DFT results

Within DFT (r2SCAN), a H-on-F substitution (HF) in orthorhombic yttrium trifluoride (space group No. 62) (at the 8d position surrounded by 3 Y and 8 F atoms at 2.55 Å on average) is found to have a nearest-neighbor H-Y distance (charge state -3) of 2.05 angstrom, a displacement of H from the lattice site in charge state -3 of 0.93 angstrom, a nearest-neighbor H-Y distance (charge state -4) of 2.04 angstrom and a displacement of H from the lattice site in charge state -4 of 0.95 angstrom.